First-principles data

PBEsol gives the Mg-Sc-Cu-Ni compound MgSc5Cu4Ni2 (Cm) a volume of 15.9 Å³/atom. LDA (VWN) predicts that the As_O defect (4-fold site) in orthorhombic CaZrO3 (Pnma) (1-in-24 replacement) has a net spin moment of the cell of 1 μB and a largest spin moment on one atom of 0.408 μB. HISS predicts that the S_N defect (next to 3 Mo and 3 Ru) in TiMo2RuN4 (titanium molybdenum ruthenium nitride) (P-3m1) (1-in-16 replacement) has a density of states within about 0.4 eV of the Fermi level of 0.292 states/eV per atom. sX-LDA gives Cs2TaVCl12 (cesium tantalum vanadium chloride) (P2/m) (remark: doubtful: it includes the strain energy of another functional's geometry) an energy of mixing from CsVCl6 and CsTaCl6 in the C2/m structure of 1.099 meV/atom. optB88-vdW predicts that the Se_S defect in Sc2InS4 (scandium indium sulfide) (I4_1/amd) (1-in-16 replacement) (remark: doubtful: it includes the strain energy of another functional's geometry) has a substitution energy of 0.59 eV. LDA gives the neutral V_In defect (next to 4 As) in In2Al4As3Sb3 (P3m1) (periodic cell with 48 atoms) (remark: doubtful: the moment doesn't fit the electron count, so bands are partly filled on this k-mesh) a net spin moment of the cell of 1.158 μB and a largest spin moment on one atom of 0.206 μB. HSE06 gives the Hg_Zn defect (next to 12 Zn) in Ta-Zn compound TaZn7 (Fm-3m) (1-in-28 replacement) a substitution energy of 0.41 eV. PBEsol predicts that the pyrite-type PdN2 (001) surface (d_slab = 9.7 Å) has a mean distance to the nearest neighbour of 1.493 Å, a distance between the film's outermost nuclei of 11.07 Å and a shortest distance between two atoms of 1.220 Å. PBEsol predicts that the neutral He_i defect in Ir2InO6 (iridium indium oxide) (P-31m) (periodic cell with 27 atoms) has a density of states within about 0.4 eV of the Fermi level of 0.694 states/eV per atom, a spin polarisation near the Fermi level of -1.70 %, a net spin moment of the cell of 2.648 μB and a largest spin moment on one atom of 0.220 μB. r²SCAN+D3(BJ) gives Br substituting for S (site 2 of 4) in Hf4S4SeTe3 (P3m1) (1 in 12) a lattice constant a of 3.758 Å, a lattice constant c of 25.32 Å, a mean distance from the doped site to its 3 nearest neighbours of 2.869 Å and a change in volume per atom of 0.751 %. BEEF-vdW predicts that InAl3Sb4 (I-42m) has a calculated widest gap near the Fermi level of 1.028 eV and a calculated gap between filled and empty levels of 1.028 eV. optB86b-vdW gives the Cu_Co defect in Nb-Cr-Co compound Nb2Cr3Co (R-3m) (1-in-4 replacement) a density of states within about 0.4 eV of the Fermi level of 1.257 states/eV per atom. r²SCAN+D3(BJ) gives a (11-20)-oriented surface of LuBiO2 (lutetium bismuth oxide) (R-3m) (d_slab = 6.8 Å) (remark: doubtful: it includes the strain energy of another functional's geometry) a surface energy of 1.19 J/m2. r²SCAN+SOC gives the Mo_Co defect in Co2AlSi2 (cobalt aluminum silicide) (P-3m1) (x_Mo = 16.7%) a density of states within about 0.4 eV of the Fermi level of 0.488 states/eV per atom. PBEsol gives the (100) surface of Zr3CoGe2 (Pnma) (16.0 Å film) a density of states within about 0.2 eV of the Fermi level of 0.750 states/eV per atom. PBEsol predicts that a (100)-oriented surface of Ti-Pt-Pd-Au compound TiPtPdAu (I-4m2) (d_slab = 5.9 Å) has a density of states within about 0.2 eV of the Fermi level of 0.970 states/eV per atom. HSE06 gives a (001)-oriented surface of NiVO4 (nickel vanadium oxide) (C2/m) (d_slab = 6.0 Å) (remark: doubtful: it includes the strain energy of another functional's geometry) a surface energy of 0.23 J/m2. r2SCAN gives the Sc_Zr defect in Zr-Pd-Zn compound Zr2Pd9Zn (P4/mmm) (1-in-4 replacement) a substitution energy of 0.04 eV. r2SCAN predicts that the Y_Sr defect in cubic double perovskite Sr2AlTaO6 (x_Y = 12.5%) has a lattice constant a of 7.769 Å, a mean distance from the doped site to its 12 nearest neighbours of 2.681 Å and a change in volume per atom of -0.699 %. HSE06 predicts that ordered Hf0.5Ti0.5Si (C2) has a bulk modulus of 159 GPa. r2SCAN predicts that the Ta_Nb defect in Hf2Nb2VC5 (hafnium niobium vanadium carbide) (R-3m) (1-in-8 replacement) has a lattice constant a of 3.186 Å, a lattice constant c of 38.42 Å, a mean distance from the doped site to its 6 nearest neighbours of 2.230 Å and a change in volume per atom of 0.014 %. PBEsol predicts that Sc3HfTiN4 (scandium hafnium titanium nitride) (C2/m) has a volume of 12.1 Å³/atom. r2SCAN predicts that the Al_In defect (site 2 of 3) in Ag-In compound Ag2In5 (I4/mmm) (1-in-25 replacement) (remark: doubtful: the k-mesh, or the interpolation on it, may be too coarse) has a lattice constant a of 3.175 Å and a lattice constant c of 32.00 Å. HSE06 predicts that the (100) surface of NiIn3 (P42/mnm) (16.9 Å film) has a work function of 4.21 eV.